| Compound | Space group | Method | Remark | Result |
|---|---|---|---|---|
| Zn₇CoTe₈ | Pmm2 | r2SCAN+rVV10 | without scattering by spins | aa component of the lattice thermal conductivity tensor at 300 K (BTE with r2SCAN force constants) 19.87 W/(m·K); lattice contribution to the thermal conductivity along b at 300 K (Boltzmann transport, r2SCAN meta-GGA) 18.83 W/(m·K); c-axis lattice thermal conductivity at 300 K from the Boltzmann transport equation with r2SCAN 18.40 W/(m·K); isotope-pure κph at T = 300 K, averaged over directions (BTE, r2SCAN) 19.70 W/(m·K); r2SCAN-BTE phonon thermal conductivity at 300 K, maximised over all directions 19.87 W/(m·K) |
| Zr₃TiNb₄O₁₂N₄ | P1 | DFT-HSE06 | - | ion-clamped dielectric constant 6.61; frequency of the lowest Γ-point optical mode 91 1/cm; highest Γ-point phonon frequency including LO–TO splitting 860 1/cm |
| AlSiO₂N | Cc | DFT-r2SCAN | - | electron DOS mass 0.46 m_0; hole density-of-states effective mass 16.59 m_0; minimum interband spacing to the next-higher band over near-edge electron states 3.06 eV; electron effective mass in the lightest direction 0.45 m_0; largest principal value of the conduction-band effective mass tensor 0.49 m_0; abs(Ec↑ − Ec↓) 0.00 eV |
| ScRuNOF₆ | Aea2 | optB86b-vdW | - | E_form -2.4 eV atom⁻¹ |